First-principles data

AM05 gives BiTiSr2O6 (R-3, rhombohedral) a D(E) averaged from about 0.2 eV below to about 0.2 eV above EF of 0.240 states/eV per atom.

HSE06 predicts that Ga5OsU (P4/mmm, tetragonal) (ε_biax = +3% in the (100) plane) has a D(E) averaged from about 0.4 eV below to about 0.4 eV above EF of 0.306 states/eV per atom and a maximum atom-resolved spin moment of 2.260 μ_B.

optB88-vdW predicts that ordered InAs0.875Sb0.125 (P-4m2, tetragonal) (remark: doubtful: it includes the strain energy of another functional's geometry) has an E_form of -0.18 eV atom⁻¹.

r2SCANh predicts that In2YAgI6 (R3, rhombohedral) has a theoretical electronic band gap of 2.62 eV.

HSE06 predicts that Ga6Ni5Mn (Immm, orthorhombic) (ε_biax = +2% in the (001) plane) (remark: not the ground state; doubtful: it relaxed to a cell whose proportions differ from the given one's by over 8%) has a mean atomic volume of 12.8 Å^3/atom.

BEEF-vdW gives K2SiAsP (Ima2, orthorhombic) (uniaxial [001] strain of -1.6%) a theoretical electronic band gap of 1.21 eV.

WC gives C11b AlCr2 a D(E) averaged from about 0.2 eV below to about 0.2 eV above EF of 0.863 states/eV per atom and an avg. Fermi velocity vF of 2.722 10⁵ m/s.

LDA predicts that Zn2Cr4CN (P-3m1, trigonal) has a D(E) averaged from about 0.2 eV below to about 0.2 eV above EF of 0.808 states/eV per atom.